Computed values

orthorhombic Ni6InBi (Pmm2) by GGA-PBE => enthalpy of formation 0.02 eV per atom
KLaTi2O6 (Pmm2) by MACE-MPA-0 (machine-learned potential) => enthalpy of formation -3.20 eV per atom
orthorhombic In4AlP4As (Imm2) by GGA-PBEsol (remark: doubtful: it includes the strain energy of another functional's geometry) => enthalpy of formation -0.25 eV per atom
InSb by PET-OMat-S (machine-learned potential) => enthalpy of formation -0.11 eV per atom [experiment: formation enthalpy = -30.7 kJ/mol (ZnS type, 298 K)]
orthorhombic TiWGe2 (Pmm2) by WC => enthalpy of formation -0.16 eV per atom
cubic perovskite BaZrO3 by DFT-LDA => enthalpy of formation -3.68 eV per atom [experiment: formation enthalpy = -1779.5 kJ/mol (298 K)]
orthorhombic Mo3VS8 (Imm2) by r²SCAN+D3(BJ) => enthalpy of formation -1.06 eV per atom
C3Si5 (P3m1) by SCAN (remark: doubtful: it includes the strain energy of another functional's geometry) => enthalpy of formation 0.10 eV per atom